First-principles data

ReBr⁺ formation from gas-phase ReBr2 (e⁻ + ReBr2 → ReBr⁺ + Br + 2e⁻) / r2SCAN-D4//ωB97X-D3(BJ) (remark: not checked against measurements) / Eth (thermochemical, 0 K) 11.77 eV
the gas-phase dissociative electron attachment e⁻ + PH(NHMe)2 → PH(NHMe) + NHMe⁻ / B2GP-PLYP-D3(BJ)//ωB97X-D3(BJ) (remark: not checked against measurements) / Eth (thermochemical, 0 K) 2.71 eV